Calculated properties

rev-vdW-DF2 run on CH2C(O)CHCCH(ads) → CH2C(O)CHCC(ads) + H(ads) on RuAl(110) with mixed Al/Ru termination (remark: not checked against measurements) finished: reaction energy (each species adsorbed separately) = -0.17 eV
ωB97M-V//ωB97X-D3(BJ) run on an intermediate of the gas-phase ligand exchange MgCp2 + AlH3 → MgHCp + AlH2Cp, singlet, with both the old and the new bonds (remark: not checked against measurements) finished: enthalpy at 298 K relative to the separated reactants = -85.1 kJ/mol